Calculated properties

crystal; system; functional; remark; result
removal of one bromine atom from an isolated AlF2Br molecule to leave AlF2; -; ωB97M-V//ωB97X-D3(BJ); not checked against measurements; bond cleavage energy at 0 K 4.27 eV
a-In-Ga-O (cation ratio In:Ga = 1:1); "O atom (bonded to 3 In and 1 Ga; 2.73 Å from the defect) at an O vacancy (charge +2; the missing O was bonded to 3 In and 1 Ga; nearest metals Ga at 2.0 Å, In at 2.3 Å, In at 2.5 Å, In at 2.7 Å and In at 3.3 Å)"; LAK on r2SCAN geometries; "such values missed their lab check; a learned potential made the glass"; electric quadrupole coupling constant C_Q of the O-17 nucleus -1.12 MHz
reaction SiH* → H* + Si* on Ru/Si-terminated CsCl-type RuSi(110); -; rev-vdW-DF2; -; "r(Si···H) of the scissile bond in the transition structure 2.82 Å; magnitude of the imaginary vibrational wavenumber at the saddle point, slab kept rigid 202 cm^-1; total net Bader charge of the adsorbed species in the TS geometry 0.35 e; zero-point energy correction to the forward activation energy -0.08 eV"
TiN(111) slab capped by a complete O plane in place of the next N plane, with one O–H bond per three capping O atoms; "C atom (in C4HF5, which has no bond to the surface; bonded to 2 C and F) of reacted hexafluorobutadiene (split into C4HF5 (with H from the slab, with no bond to the surface) and HF (with H from the slab, with no bond to the surface)), adsorbate coverage of 1.08 per nm²"; RPBE ΔSCF on r2SCAN+rVV10 geometries; "not checked against measurements; an idealized termination; other products may be lower; a charge-transfer final state, so the main line may lie higher"; core-level C 1s binding-energy shift (relative to C bonded to 2 C and F in gaseous C4F6, after adding the adsorbate-free surface's work function) -3.34 eV
gas-phase reaction SiH3N(C(CH3)(NCH(CH3)2))(CH(CH3)2) → SiHN(C(CH3)(NCH(CH3)2))(CH(CH3)2) + H2; -; r2SCAN+rVV10//PBE0-D3(BJ); the same calculation in ωB97M-V missed its lab check on main-group barriers; ΔH‡_298 (single step) 207.1 kJ mol⁻¹
*HN(CH3)2 → *N(CH3)2 + *H on NbSi2(10-12) (Si-terminated); -; rev-vdW-DF2; not checked against measurements; ΔE_r (each adsorbed species calculated separately) -0.63 eV
VBr3⁻ + O dissociation channel of electron attachment to an isolated VOBr3 molecule; -; r2SCAN-D4//ωB97X-D3(BJ); not checked against measurements; thermochemical threshold at 0 K 3.32 eV
amorphous InGaZnO4 with 6.9 OH per nm²; Cl atom (bonded to Si) of intact adsorbed SiH2Cl2, coverage 0.86 per nm²; PBEsol ΔSCF on r2SCAN+rVV10 geometries; "not checked against measurements; one small patch, and a learned potential made the glass; the surface is metastable, as it has a lower form; at best metastable, as a reacted form is lower"; Cl 2p3/2 core-electron binding energy shift (ΔCEBE) relative to Cl bound to Si in an isolated SiH2Cl2 molecule -2.09 eV
ion-pair dissociation of gaseous MoF into Mo⁺ and F⁻ by electron impact; -; PBE0-D3(BJ)//ωB97X-D3(BJ); not checked against measurements; thermochemical threshold at 0 K 8.64 eV
amorphous In-Ga-Zn oxide (In:Ga:Zn = 3:1:1); O atom (bonded to 2 In and 1 Ga at 1.82 to 2.13 Å), defect-free, quenched sample 3; HSE06 on r2SCAN geometries; "such values missed their lab check; a learned potential made the glass"; electric quadrupole coupling constant C_Q of the O-17 nucleus 4.44 MHz
MeCpH adsorbed on Rh(111); MeCpH: 1-methylcyclopentadiene; optB88-vdW//rev-vdW-DF2; the same calculation in rev-vdW-DF2 missed its lab check; "E_ads (negative if bound) -2.29 eV; formation energy with CH4(g) and H2(g) as reference states 4.16 eV"
methylated amorphous SiO2 with 2.8 Si-CH3/nm² and 1.4 OH/nm² (model of SiOCH); reaction O-H* + MoOCl4 → O-MoOCl3* + HCl, 1.45 nm² surface unit cell, gas-phase pressure of 10 Pa; transition-state theory on optB88-vdW//r2SCAN+rVV10; "r2SCAN+rVV10 missed its lab check on sticking probabilities; one patch of a glass that a learned potential made; the slab may have a lower form"; "log10 of the site-normalised net rate (s⁻¹) at 150 °C, parallel reactions not considered 1.9; log10 of the site-normalised net rate (s⁻¹) at 250 °C, parallel reactions not considered 1.3; log10 of the site-normalised net rate (s⁻¹) at 350 °C, parallel reactions not considered 1.0; log10 of the site-normalised net rate (s⁻¹) at 450 °C, parallel reactions not considered 0.8"
orthorhombic GeSe; germanium-site silicon (Si_Ge); HSE; -; "shortest Si–Se separation, defect charge 0 2.42 Å; off-center displacement of Si (charge state 0) 0.08 Å"
uncovered (0001) face of ruthenium; "surface Ru atom (bonded to 9 Ru, and to O of the adsorbate; level with the adsorbate-free surface's top heavy atom) beside reacted WOCl4 (split into Cl3OW (on Ru) and Cl (on Ru)), adsorbate coverage of 0.99 per nm²"; PBEsol ΔSCF on r2SCAN+rVV10 geometries; "its lab check passed, but had no case like this; other products may be lower"; "ruthenium 3d5/2 electron binding energy below the Fermi level after calibration against a single experimental peak 279.94 eV; Ru 3d5/2 core-level shift with respect to the substrate line -0.05 eV"
clean AlN (11-20) facet; reaction Zn (adatom) + Al (top layer) → Zn (top layer) + Al (adatom) (an adatom's exchange into the top layer), periodic surface cell, 1.07 nm²; transition-state theory on RPBE//r2SCAN+rVV10; not checked against measurements; "log10 of the rate constant in s⁻¹ at 1100 °C 2.8; log10 of the rate constant in s⁻¹ at 1350 °C 4.3; log10 of the rate constant in s⁻¹ at 1600 °C 5.5"
polar orthorhombic (Pca21) ZrO2 with Sc on 12.5% of the cation sites and Nb on 12.5% of the cation sites; stress-free, one quasi-random Zr24Sc4Nb4O64 cell, uniform polarization reversal through the tetragonal structure; GGA-PBEsol; "the same calculation in r2SCAN+rVV10 missed its lab check; real films switch at far lower fields"; "intrinsic coercive field for forward switching, from the steepest slope of the energy path 9.3 MV/cm; intrinsic E_c from the steepest slope of the path (backward) 10.6 MV/cm"